DFT results

| compound | system | method | remark | result |
|---|---|---|---|---|
| non-crystalline HfO2 carrying 6.7 fluorine atoms per nm² of surface | surface Hf atom (bonded to 3 O and 4 F, and to N of the adsorbate; 2.6 Å below the adsorbate-free surface's top heavy atom) beside intact adsorbed SiMe2(NMe2)2, θ = 0.84 nm⁻² | r²SCAN+rVV10 | one small patch, and a learned potential made the glass; the surface is metastable, as it has a lower form | minimum Hf–O bond length 2.02 Å; max. Hf-O bond distance 2.03 Å; minimum Hf–F bond length 2.23 Å; max. Hf-F bond distance 2.33 Å; Hf–N bond length to the adsorbate 2.58 Å |
| (101) face of α-cristobalite (SiO2) bearing 4.9 single silanols (≡Si–OH) per square nanometre | reaction O-AlMeCl* + H2O2 → O-AlCl(OMe)* + H2O (oxidant's insertion; following O-H* + AlMe2Cl → O-AlMeCl* + CH4; the grafted Al is bonded to one O and one OH of the surface), 1.63 nm² supercell | RPBE//r²SCAN+rVV10 | not checked against measurements | E_ads before reaction (negative = bound) -0.41 eV; reaction energy after byproduct desorption, relative to the separated reactants -3.43 eV; ΔE_rxn (separated reactants → separated products, best site found) -3.64 eV; pre-desorption reaction energy E_rxn (vs. separated reactants) -3.66 eV; energy change on desorption of the product molecule (adsorbed → gas) 0.23 eV |